| Compound | Space group | System | Functional | Remark | Result |
|---|---|---|---|---|---|
| amorphous Ga-Zn oxide (Ga:Zn = 2:1) | - | Zn atom (bonded to 4 O; 3.96 Å from the defect) at an O vacancy (charge 0; the missing O was bonded to 3 Ga; nearest metals Ga at 1.4 Å, Ga at 1.9 Å, Ga at 2.7 Å, Zn at 3.2 Å and Ga at 3.5 Å) | HSE06 on r²SCAN geometries | such values missed their lab check; a learned potential made the glass; the sign means little, as η is near 1 | C_Q (e²qQ/h) of ⁶⁷Zn -17.3 MHz |
| nitrogen dangling bond with three Ga neighbours plus an added F atom, near the interface of Si3N4 grown on the polar faces of GaN | - | 1.0 Å into the GaN from interface 2, the N face, (000-1), of GaN against Si3N4 | TASK | one site in one model; shallow levels aren't counted; a lower structure may be missing; the passivant doesn't stay bonded at the defect; the defect moves or rebonds away from this site; a nearby site is lower; a lower state of another sort isn't counted; its depth differs with its charge | equilibrium trap charge state with the Fermi level at Ev of GaN 0.00 e; q (EF at GaN CBM) -2 e |
| α-quartz SiO2 | P3221 | substitutional B on the Si site next to the Li interstitial, in its lowest form at each charge | DD-r²SCAN | not checked against measurements | algebraically smallest eigenvalue of Pij, the elastic dipole tensor, in the 0 charge state (positive if the crystal expands) -4.8 eV; intermediate eigenvalue of the elastic dipole tensor in charge state 0 (positive for lattice expansion) -2.2 eV; maximum eigenvalue of the elastic dipole tensor Pij for q = 0 (positive = expansive) -0.2 eV |
| Si | - | substitutional B atom next to a substitutional Pt atom, net spin 1 μB at charge 0 and 0 μB at charge -1 | HISS | such values missed their lab check | Franck–Condon energy EFC in final charge state 0, from the ground-state geometry of initial charge state -1 0.11 eV; Huang–Rhys factor in charge state 0, starting from the geometry of charge state -1 4.2; effective phonon frequency ħΩ for charge state 0 in the 0/-1 configuration coordinate diagram 25 meV; Franck–Condon energy EFC in final charge state -1, from the ground-state geometry of initial charge state 0 0.11 eV; Huang–Rhys factor in charge state -1, starting from the geometry of charge state 0 4.2; effective phonon frequency ħΩ for charge state -1 in the 0/-1 configuration coordinate diagram 26 meV |